| formula | symmetry | system | functional | remark | EA [eV] |
|---|---|---|---|---|---|
| MoWSSe3 | P2_1/m | nanosheet, 1 monolayer | HSE06@PBE | doubtful | 3.57 |
| Cd3HgSe4 | Pmn21 | (110) surface, 11.3 Å film | HISS | - | 4.28 |
| BaAuBiSe3 | P21/m | (001) surface, 9.1 Å film | TASK | - | 3.24 |
| ordered Rb0.5Li0.5Cl | P4/nmm | (100) surface, 11.8 Å thin film | r²SCAN+rVV10 | - | 1.03 |
| SnHgS | P2_1/m | (010) surface, 6.0 Å thin film | PBEsol+D3(BJ) | doubtful | 4.03 |
| MgHg2Zn2Se5 | I-4m2 | (100) surface, 4.2 Å film | PBEsol | - | 3.90 |
| CaO2 | C2/c | (010) surface, 7.1 Å thin film | HSE06 | - | 1.21 |
| PbGe2F6 | C2/m | (010) surface, 6.9 Å thin film | PBEsol | doubtful: the cells may differ in a second way, such as a distortion that only some of them made, so their differences needn't come from the stated change | 2.38 |
| Ga2InB2Sb5 | R3m | (11-20) surface, 4.1 Å thin film | r²SCAN | - | 3.95 |
| Ga3TeSeS | - | Al substituting for Ga (next to 1 Ga, 1 S and 2 Te) in a sheet, 8.33% Al | MVS | doubtful | 3.48 |
| Na6MgSn2 | C2/m | (001) surface, 9.2 Å film | HSE06 | - | 2.63 |
| Cd2ZnSe3 | Cmc21 | (110) surface, 8.2 Å film | HSE12 | - | 3.71 |
| ScSbSe3 | P21/m | sheet, 2 layers | vdW-DF-cx | - | 4.72 |
| In2GaP2As | I-4m2 | (100) surface, 8.2 Å film | HSE06 | - | 3.75 |
| Sn4AuRb3 | Pmmn | (100) surface, 17.7 Å thin film | HSE06 | - | 2.71 |
| TlSmSe2 | R-3m | (11-20) surface, 4.2 Å thin film | r²SCAN | - | 4.99 |
| SiSe2 | P-4m2 | nanosheet, number of layers: 2 | SCAN+rVV10 | - | 3.70 |
| Zn2HgBeS4 | R3m | (11-20) surface, 9.4 Å thin film | PBEsol | - | 4.09 |
| Sb2OS2 | Cmc2_1 | (110) surface, 7.4 Å thin film | vdW-DF-cx | - | 3.66 |
| ordered Cd0.25Zn0.75S | Pmn2_1 | (100) surface, 9.6 Å thin film | MS0 | - | 3.50 |
| SrAgBi | P4/nmm | (001) surface, 7.5 Å film | r²SCAN+D3(BJ) | - | 2.34 |
| NaAgIn2Te4 | I-42m | (100) surface, 16.0 Å film | PBEsol | - | 4.39 |
| Pb2CdS3 | Cmcm | (001) surface, 8.7 Å film | PBEsol | - | 3.66 |
| Hf2TiS5Se | Cm | sheet, 3 layers | HISS | - | 5.25 |
| AlNbO4 | P21212 | (010) surface, 9.9 Å film | HSEsol | - | 3.79 |
| Bi2Sb4Se3Te6 | Cm | sheet, 2 layers | rVV10 | doubtful | 4.81 |
| Na2CN2 | C2/m | (010) surface, 19.8 Å thin film | LDA | - | 1.93 |
| ordered Cd0.4Zn0.6S | Cm | (010) surface, 5.8 Å thin film | PBEsol | - | 3.84 |
| InPS2Se2 | C2 | (100) surface, 11.8 Å thin film | HSE06 | - | 4.07 |
| MoCu2Se4 | I-42m | nanosheet, number of layers: 2 | rVV10 | - | 4.45 |
| TiHf3S4Se4 | Cm | nanosheet, number of layers: 2 | r²SCAN+rVV10 | - | 5.52 |
| MoZnInF6 | P312 | (11-20) surface, 5.5 Å film | r²SCAN | - | 3.43 |